Within r2SCAN+U+rVV10, Tl2NiCl5 (space group P4/mmm, #123) is found to have an average QTAIM charge of Tl of 0.79 e, an average QTAIM charge of Ni of 1.16 e and an average QTAIM charge of Cl of -0.55 e.